First-principles data

Compound & System & Theory & Remark & Energy relative to AbBcBbA BcCaCcB stacking [meV per unit cell] & Interlayer spacing between the facing atomic planes [Å] & Electrostatic potential step (vacuum above minus below) [mV] & Interlayer shear mode of rigid layers [cm-1] & Interlayer breathing mode of rigid layers [cm-1] & Electron transfer from the lower layer to the upper [×10¹² cm⁻²] \\
\hline
bilayer of MoSiGeN4 (N-Ge-N-Mo-N-Si-N from the bottom) on WSi2N4 in AbBcBbA CaAbAaC stacking & site order bottom to top, uppercase = anion, coherently strained layers & r2SCAN+rVV10 & not checked against measurements & 4.19 & 2.939 & 480.5 & 16.0 & 30.1 & 1.87 \\